Q: What does HSE06 hybrid DFT give for a pair made of Sr at the Hf position and Ta at the Hf position in HfO2 (hafnium oxide) (space group Pca21, No. 29) (charge 0, spin 1/2, about C1 symmetry, nucleus: Hf with 7 O at 2.02 to 2.25 Å, 2.08 Å from the atom with the most spin) (remark: this charge is never the stable one; the electron may be partly the host's own; the isotropic part lacks core polarization)?
A: The Hf-177 isotropic HFCC is -25.7 MHz and the axial part (A∥ − A_iso)/2 of the ¹⁷⁷Hf hyperfine tensor is -0.83 MHz.

Task: estimate the DD-PBE0 on HSE06 geometries result for a pair made of La at the Hf position and an O vacancy in HfSiO4 (space group I41/amd, No. 141) (charge +2, spin 1/2, about C1 symmetry, nucleus: Hf with 8 O at 2.04 to 2.29 Å, 2.1 Å from the atom with the most spin) (remark: the defect's images may have set the spin's place; the isotropic part lacks core polarization).
Answer: Hf-177 isotropic HFCC -18.5 MHz and axial part (A∥ − A_iso)/2 of the ¹⁷⁷Hf hyperfine tensor -0.62 MHz

Task: estimate the DD-PBE0 on HSE06 geometries result for Al on Zr's site next to F on O's site in HfZrO4 (space group Pc) (polar orthorhombic phase, Hf and Zr in alternate (001) planes, charge -1, spin 1/2, on the O site with 1 Hf and 2 Zr at a mean 2.11 Å, about C1 symmetry, nucleus: Hf with 7 O at 2.05 to 2.28 Å, 3.29 Å from the atom with the most spin) (remark: hardly checked against measurements for such a metal; the isotropic part lacks core polarization).
Answer: Hf-177 isotropic HFCC -9.34 MHz and axial part (A∥ − A_iso)/2 of the ¹⁷⁷Hf hyperfine tensor 3.88 MHz